YScGaN3 in P3m1, +0.5% uniaxial deformation along [1-100] / r²SCAN / mean transverse strain -0.169 %
YBaCuFeO5 in P4mm, +2% uniaxial deformation along [001] / r²SCAN (remark: not the ground state) / mean transverse strain -0.313 %
VPt in P4/mmm, +2% uniaxial deformation along [001] / r²SCAN / mean transverse strain -0.462 %
CdI2-type hafnium(IV) sulfide, +1.5% uniaxial deformation along [11-20] / r2SCAN+D3(BJ) / mean transverse strain -0.275 %